First-principles data

Q: What does DFT-HSE06 give for an As_Hf center in monoclinic hafnium(IV) oxide (spin magnetic moments of 1 and 0 μB in charge states -4 and -5, respectively) (remark: it has rearranged away from the named sites; one charge is never the lowest (negative U); the host also self-traps holes; such energies were too low in their lab check)?
A: The vertical emission energy if radiative (hole capture at charge -5) is 3.73 eV and the vertical photoionization energy (hole release from charge -4) is 5.46 eV.